Simulation summary

H2O2 adsorbed on Si(111), with one CH3 on each top Si atom, coverage 0.87 per nm², reacted: split into OH2 (unbound) and O (on Si), 1 O-O and 1 O-H bonds opened and 1 O-H bond formed / rev-vdW-DF2//r2SCAN+rVV10 (remark: not checked against measurements; other products may be lower) / adsorption energy of the reacted state relative to the gas-phase molecule (negative if exothermic): -4.15 eV
Cl₂ on alpha-cristobalite SiO₂(101) bearing 4.9 surface Si-CH₃ groups per nm², coverage 0.61 per nm², reacted: split into CH3Cl (with CH3 from the surface, unbound) and Cl (on Si), 1 Cl-Cl bond opened / ωB97M-V//r2SCAN+rVV10 (remark: not checked against measurements; other products may be lower) / adsorption energy of the reacted state relative to the gas-phase molecule (negative if exothermic): -2.37 eV
Ta(NMe2)5 adsorbed on hydroxylated monoclinic HfO2(-111), with 2.3 terminal OH and 2.3 bridging OH per nm², coverage 0.76 per nm², reacted: TaC10H31N5 (with H from the surface, on Hf and O) / r2SCAN+rVV10 (remark: not checked against measurements; other products may be lower) / adsorption energy of the reacted state relative to the gas-phase molecule (negative if exothermic): -2.34 eV